| Formula | Symmetry | Case | Functional | Remark | Result | observed |
|---|---|---|---|---|---|---|
| ordered AlTa0.5Nb0.5O4 | Cm | - | MS1 | doubtful: it includes the strain energy of another functional's geometry | energy of formation -3.02 eV/atom | - |
| Mn12Cu11AuGa12 intermetallic | P-62m | - | PBEsol | - | lattice constant a 7.126 Å; lattice constant c 10.55 Å | - |
| orthorhombic lanthanum indium oxide | Pnma | rhenium on the indium site, 12.5% Re substitution | PBEsol | - | net spin moment of the cell 2 μB; largest spin moment on one atom 1.099 μB | - |
| AlPSSi | P3m1 | 2D sheet, 2L | r2SCAN+D3(BJ)-ATM | doubtful | ionization energy 6.43 eV | - |
| AgFPoRa | P4/nmm | - | HSE06 | - | calculated smallest direct gap 1.305 eV | - |
| Ag3Cu2 | I4/mmm | (110) surface, 5.9 Å film | MEAM (force field) | - | surface energy 1.04 J/m2 | - |
| CaSc2O4 | I41/amd | H substituting for O, 1 in 16 | LDA | - | calculated widest gap near the Fermi level 3.747 eV; calculated gap between filled and empty levels 0.000 eV | - |
| SrPt2CuSi2 (strontium platinum copper silicide) | P-3m1 | (10-10)-oriented surface, 10.8 Å slab | r²SCAN | doubtful | density of states within about 0.2 eV of the Fermi level 0.345 states/eV per atom | - |
| iridium | - | slab model of the (0001) surface, ~13 Å thick, outermost Ir replaced by Pd | r²SCAN | - | density of states within about 0.2 eV of the Fermi level 1.304 states/eV per atom | - |
| ordered Zr0.5Ti0.5PtSi | P-4m2 | - | vdW-DF-cx | - | calculated widest gap near the Fermi level 1.014 eV; calculated gap between filled and empty levels 1.014 eV | - |
| (110)-oriented titania-II surface | Pbcn | 3.5 Å slab | r²SCAN | - | surface energy 0.81 J/m2 | TiO2 (rutile, P42/mnm): mean surface energy = 2.2 J/m² (anhydrous surface) |
| BrCl5KNa2Y | P1 | - | HSE06 | - | energy of formation -2.16 eV/atom | - |
| MoIr2Al intermetallic | P4/mmm | - | PBEsol+DMFT | - | largest lasting moment of a d shell in the paramagnet 0.135 μB; largest instantaneous moment of a d shell 1.764 μB; mass enhancement of the quasiparticles 1.077 | - |
| EuZn2Sn2 intermetallic | P4/nmm | - | HSE06 | - | net moment 1.39 μB/atom | - |
| RuCo4Ni2 intermetallic | I4mm | (100)-oriented surface, 6.3 Å slab | PBEsol | doubtful: the cells may differ in a second way, such as a distortion that only some of them made, so their differences needn't come from the stated change | density of states within about 0.2 eV of the Fermi level 1.324 states/eV per atom; spin polarisation near the Fermi level -47.07 %; largest spin moment on one atom 1.914 μB | - |
| ordered Zr0.75Ti0.25As | P3m1 | neutral arsenic vacancy (site 1 of 4), 32 atoms per supercell, pure elements as reference | r2SCAN+SOC | doubtful: it includes the strain energy of another functional's geometry | defect formation energy 3.76 eV | - |